Simulation summary

Within RPBE//r²SCAN+rVV10, the reaction Hf* + 4 F* + SiI4(g) → Hf vacancy + HfF3I(g) + SiFI3(g) at a top Hf atom (originally bonded to 5 F and 1 O) on a-HfO2 with 6.7 F/nm² (1.19 nm² cell) (remark: r2SCAN+rVV10 missed its lab check on which materials etch; one patch of a glass that a learned potential made; the surface is metastable, as it has a lower form) is found to have an overall reaction energy per removed atom of 1.38 eV.
The etch reaction ScF3(s) + PMe3(g) → ScF3(PMe3)(g) of ScF3 (bulk) (Pm-3m) was studied in RPBE//r²SCAN+rVV10 (remark: only r2SCAN+rVV10 has a lab check's verdict), where its overall reaction energy per removed atom equals 1.41 eV.